Within DD-r2SCAN, the Sn-Mn pair (Sn_Ga–Mn_Ga) in GaN (overall spin moment 3 μB when the defect charge is +2, 4 μB when it is +1) (remark: the pair isn't bound at some charges; such barriers missed their lab check, and real ones can be far lower) is found to have an Eb (Marcus), electron capture, q = +2 of 2.36 eV and a Marcus hole-capture barrier, q = +1 of 0.00 eV.
The vacancy-Hf pair (V_N–Hf_Al) in AlN (overall spin moment 0 μB when the defect charge is +2, 1 μB when it is +1) was studied in r²SCAN (remark: the pair isn't bound at some charges; such barriers missed their lab check, and real ones can be far lower), where its Eb (Marcus), electron capture, q = +2 equals 1.34 eV, its classical h⁺ capture barrier (CCD curve crossing, q_initial = +1) equals 0.96 eV and its Marcus hole-capture barrier, q = +1 equals 0.83 eV.
Mg on Zn's site next to Zn on Ga's site in InGaZnO4 (space group P2/m) (with its cations ordered, net spin 1 μB at charge 0 and 0 μB at charge -1) was studied in r²SCAN (remark: from an extrapolated curve; such barriers missed their lab check, and real ones can be far lower), where its Eb (Marcus), electron capture, q = 0 equals 0.92 eV, its classical h⁺ capture barrier (CCD curve crossing, q_initial = -1) equals 0.02 eV and its Marcus hole-capture barrier, q = -1 equals 0.03 eV.
Within HSE06, a Cr-for-La substitution (Cr_La) in hexagonal La2O3 (overall spin moment 2 μB when the defect charge is +1, 3 μB when it is 0) (remark: such barriers missed their lab check, and real ones can be far lower) is found to have an Eb (Marcus), electron capture, q = +1 of 0.08 eV.
The H-Ba pair (H_i–Ba_Hf) in monoclinic HfO2 (space group #14) (overall spin moment 1 μB when the defect charge is -2, 0 μB when it is -3) was studied in r²SCAN (remark: one charge is never the lowest (negative U); the host also self-traps holes; such barriers missed their lab check, and real ones can be far lower), where its Marcus hole-capture barrier, q = -3 equals 0.01 eV.
The vacancy-C pair (V_O–C_Si) in alpha-quartz SiO2 (total spin moment of 0 μB in the +2 charge state and 1 μB in the +1 charge state, with a metastable structure in the +1 charge state) was studied in HISS (remark: one charge is never the lowest (negative U); an unsure charge correction; other motions may carry the capture; such barriers missed their lab check, and real ones can be far lower), where its Eb (Marcus), electron capture, q = +2 equals 0.20 eV.
Within DD-r2SCAN, the vacancy-N pair (V_O–N_O) in β-Ga2O3 (space group #12) (O sites with 4 Ga ligands, mean bond length 2.01 Å, and 4 Ga ligands, mean bond length 2.01 Å, net spin moment 1 μB when the charge is +2 and 0 μB when it is +1, metastable geometry at charge +2) (remark: the host also self-traps holes; such barriers missed their lab check, and real ones can be far lower) is found to have a Marcus hole-capture barrier, q = +1 of 0.01 eV.
Within r²SCAN, the Mg-Mg pair (Mg_Si–Mg_Si) in 4H-SiC (hk configuration on the Si sublattice, M = 2 μB (q = 0) and 3 μB (q = -1), metastable geometry in the -1 charge state) (remark: the spin is unsure; may be a broken-symmetry spin state; such barriers missed their lab check, and real ones can be far lower) is found to have a Marcus hole-capture barrier, q = -1 of 0.05 eV.
Within r²SCAN, a Mg-for-Zr substitution (Mg_Zr) in monoclinic ZrO2 (space group #14) (overall spin moment 0 μB when the defect charge is 0, 1 μB when it is -1) (remark: one charge is never the lowest (negative U); one vibration describes it poorly; the host also self-traps holes; from an extrapolated curve; such barriers missed their lab check, and real ones can be far lower) is found to have a Marcus hole-capture barrier, q = -1 of 0.38 eV.
Within HISS, an Ag-for-Si substitution (Ag_Si) in zinc-blende SiGe (ordered-alloy cell, N↑ − N↓ equivalent to 1 μB with defect charge 0 and 2 μB with defect charge -1) (remark: the spin is unsure; other motions may carry the capture; such barriers missed their lab check, and real ones can be far lower) is found to have an Eb (Marcus), electron capture, q = 0 of 0.80 eV.
A Rh-for-Ti substitution (Rh_Ti) in tetragonal SrTiO3 (overall spin moment 2 μB when the defect charge is +1, 1 μB when it is 0) was studied in HISS (remark: depends on the cell's size; may include a distortion of the host itself; such barriers missed their lab check, and real ones can be far lower), where its Eb (Marcus), electron capture, q = +1 equals 1.01 eV and its Marcus hole-capture barrier, q = 0 equals 0.01 eV.
A Cr-for-B substitution (Cr_B) in cubic BAs (overall spin moment 3 μB when the defect charge is 0, 4 μB when it is -1) was studied in HISS (remark: such barriers missed their lab check, and real ones can be far lower), where its Eb (Marcus), electron capture, q = 0 equals 0.95 eV and its Marcus hole-capture barrier, q = -1 equals 1.50 eV.
Within HSE06, Ge on Si's site next to interstitial Cu in diamond cubic Si (space group Fd-3m) (net spin 0 μB at charge +1 and 1 μB at charge 0) (remark: depends on the cell's size; such barriers missed their lab check, and real ones can be far lower) is found to have an Eb (Marcus), electron capture, q = +1 of 0.21 eV.